At the PET-OMat-S (machine-learned potential) level, Ba2Ni2SnSbGe4 in Amm2 (on the lattice of Ba2Pt2SnSbGe4) (remark: without LO-TO splitting) shows a highest zone-center phonon frequency of 165 cm⁻¹.
At the DFT (PBEsol) level, NaAuF6 in R-3 (remark: without LO-TO splitting) shows a highest zone-center phonon frequency of 618 cm⁻¹.